Calculated properties

| Crystal | System | Method | Remark | Work function [eV] |
|---|---|---|---|---|
| Ti2Sn2ReSe10 | nanosheet | LDA | doubtful | 5.77 |